Computed values

Crystal; Symmetry; Method; Result; experiment
MgCo₂O₄; No. 227; DFT (r2SCAN); "mass per unit volume 5.19 g cm⁻³; E_hull (compound itself excluded from the hull) -32 meV/atom; E_coh 5.06 eV atom⁻¹"; -
AgZn₂AlO₄; No. 121; DFT (r2SCAN); "mass per unit volume 5.65 g cm⁻³; E_hull (compound itself excluded from the hull) 91 meV/atom; E_coh 4.41 eV atom⁻¹"; -
CuBeO2; P42/mmc; r2SCAN+U; "mass per unit volume 4.98 g cm⁻³; E_hull (compound itself excluded from the hull) 30 meV/atom"; -
Ac5Sn3O; P63/mcm; r2SCAN+rVV10; "mass per unit volume 8.59 g cm⁻³; E_hull (compound itself excluded from the hull) 46 meV/atom; E_coh 4.93 eV atom⁻¹; electronic DOS g(EF) 0.45 per eV per atom"; -
Cd₂Te₃I₂Br₂; No. 164; r2SCAN+rVV10; "mass per unit volume 5.67 g cm⁻³; E_hull (compound itself excluded from the hull) 46 meV/atom; E_coh 2.32 eV atom⁻¹"; -
CdTe₃; No. 229; r2SCAN+rVV10; "mass per unit volume 6.92 g cm⁻³; E_hull (compound itself excluded from the hull) 71 meV/atom; E_coh 2.40 eV atom⁻¹; electronic DOS g(EF) 0.34 per eV per atom"; -
CsTi₂SbO₆; No. 147; DFT (r2SCAN); "mass per unit volume 4.17 g cm⁻³; E_hull (compound itself excluded from the hull) 47 meV/atom; E_coh 5.58 eV atom⁻¹"; -
KI; No. 63; DFT (r2SCAN); "mass per unit volume 3.28 g cm⁻³; E_hull (compound itself excluded from the hull) 46 meV/atom; E_coh 2.72 eV atom⁻¹"; KI (Fm-3m): density 3.1257 g/cm³, cohesive energy 124 kcal/mol
YRuBeB; No. 33; DFT (r2SCAN); "mass per unit volume 6.53 g cm⁻³; E_hull (compound itself excluded from the hull) 25 meV/atom; E_coh 5.60 eV atom⁻¹"; -
TaBS; No. 164; DFT (r2SCAN); "mass per unit volume 8.48 g cm⁻³; E_coh 6.73 eV atom⁻¹; electronic DOS g(EF) 0.16 per eV per atom"; -
Cs3WPTe3; Pnma; r2SCAN+rVV10; "mass per unit volume 4.86 g cm⁻³; E_coh 3.46 eV atom⁻¹"; -
Cs₄Ru(CN)₆; No. 12; r2SCAN+rVV10; "mass per unit volume 3.15 g cm⁻³; E_coh 5.41 eV atom⁻¹"; -
Ag2ZnO2; C2/c; DFT (r2SCAN); "mass per unit volume 6.26 g cm⁻³; E_hull (compound itself excluded from the hull) 98 meV/atom; E_coh 3.22 eV atom⁻¹"; -
Be₃GeP₂Te₂; No. 115; r2SCAN+rVV10; "mass per unit volume 4.40 g cm⁻³; E_hull (compound itself excluded from the hull) 28 meV/atom; E_coh 3.85 eV atom⁻¹"; -
La2SnO5; Pnma; DFT (r2SCAN); "mass per unit volume 6.04 g cm⁻³; E_hull (compound itself excluded from the hull) 47 meV/atom; E_coh 6.20 eV atom⁻¹"; -
K₃Nd₄InTe₈; No. 166; r2SCAN+rVV10; "mass per unit volume 5.21 g cm⁻³; E_hull (compound itself excluded from the hull) 12 meV/atom"; -